First-principles data

Crystal & Symmetry & Case & Method & Result \\
\hline
Sr$_{4}$SnN$_{4}$ & #2 & - & r²SCAN+rVV10 & net spin moment 0.00 μB/atom \\
PtCuSn2 & P-3m1 & (01-11) surface & r²SCAN & surface energy γ 1.05 J m-2 \\